DFT results

Q: What does GGA-PBEsol give for K3TeF (Pm-3m) (-1.2% biaxial strain in the (001) plane)?
A: The electron effective mass is 0.27 m₀.

Q: What does GGA-PBEsol give for the scandium indium aluminum nitride ScInAlN3 (P3m1)?
A: The electron effective mass is 0.53 m₀.

Q: What does PBEsol+D3(BJ) give for CuTe2I (P21/c) (+6.75% shear strain between [001] and [010]) (remark: doubtful)?
A: The electron effective mass is 0.56 m₀.

Q: What does GGA-PBEsol give for an isolated sheet of In6Se5S (+2% uniaxial strain along a shortest lattice vector)?
A: The electron effective mass is 0.18 m₀.

Task: estimate the GGA-PBEsol result for Sn2GeSiO8 (I-4) (-0.75% biaxial strain in the (100) plane).
Answer: electron effective mass 0.21 m₀

Task: estimate the GGA-PBE result for the hafnium zirconium oxide HfZr3O8 (C222) (+3% biaxial strain in the (100) plane).
Answer: electron effective mass 0.70 m₀

Task: estimate the DFT-LDA result for Y2InN3 (P-3m1).
Answer: electron effective mass 0.41 m₀

Q: What does TASK give for the cadmium tin oxide CdSnO2 (P4mm) (at 4.5 GPa)?
A: The electron effective mass is 0.35 m₀.